We ran r²SCAN molecular dynamics on the recoil ejection of H from the surface of OH-bearing amorphous HfO2 with 6.7 OH per nm² (H knocked outward at 0° to the surface normal, no atom higher, 1 H-O bond to the substrate, 1.19 nm² supercell at 0 K) (remark: not checked against measurements; a learned potential made the glass) and found that its outward kinetic energy of escaped hydrogen (estimated, 6.176 eV recoil) is 0.06 eV and its outward kinetic energy of escaped hydrogen (estimated, 7.467 eV recoil) is 1.72 eV.
We ran PBEsol on the band of the rock of CH3 bonded to Ga (the higher in wavenumber of 2 such; 2 modes per cell) at the reacting site after the step Hf-O-H* + GaMe3 → Hf-O-GaMe2* + CH4 (earlier: HfCl4 binds at O-H and loses Cl as HCl, then H2O replaces the grafted group's Cl with OH, releasing HCl (three times)) on SiO2(101) (α-cristobalite, 4.9 single silanols/nm²) (cell area 1.6 nm²) (remark: not checked against measurements; the product may have lower forms; rough, from few k-points) and found that its infrared intensity per cell, sum of the two in-plane polarizations is 84 km/mol.